Simulation summary

Calculations on the reaction Ir(hfac)(CO)2(g) + 3 O3(g) + 9/2 H2(g) → Ir(s) + CF3CHO(g) + CO2(g) + 3 CO(g) + 3 O2(g) + CH4(g) + H2O(g) + 3 HF(g) (hfac: hexafluoroacetylacetonate) with CCSD(T) with measured sublimation enthalpies yield a ΔHr at 298 K of -12.41 eV.
Calculations on the reaction 3 WOF4(g) + 1/2 chd(g) → W(s) + 2 WF6(g) + 3 CO(g) + 2 H2(g) (chd: 1,3-cyclohexadiene) with ωB97M-V with measured sublimation enthalpies (remark: this method missed its lab check) yield a ΔHr at 298 K of 3.71 eV.
With ωB97M(2) with measured sublimation enthalpies, we obtain for the reaction 1/2 [Cu(iPr-amd)]2(g) + 7/6 AlCl3(g) → Cu(s) + 7/6 AlCl(g) + CH3CH(CH3)NCHCH3(g) + 2/3 CH2CCH2(g) + HCN(g) + 7/3 HCl(g) (iPr-amd: N,N'-diisopropylacetamidinate) (remark: the same calculation in ωB97M-V missed its lab check) a ΔHr at 298 K of 7.48 eV.
With ωB97M(2) with measured sublimation enthalpies and rev-vdW-DF2's formation energy of the solid, we obtain for the reaction Ti(C6H6)2(g) + 4 SiH3Cl(g) → TiSi2(s) + C6H6(g) + 2 SiCl2(g) + 3 C2H2(g) + 6 H2(g) (remark: the same calculation in ωB97M-V missed its lab check) a ΔHr at 298 K of 7.26 eV.
Calculations on the reaction of gaseous Mo(CO)6 with 2 SiH3N(CH3)2(g) to give solid MoSi2, 2 CH3NCH2(g), 6 CO(g) and 4 H2(g) with CCSD(T) with measured sublimation enthalpies and rev-vdW-DF2's formation energy of the solid yield a ΔHr at 298 K of 3.32 eV.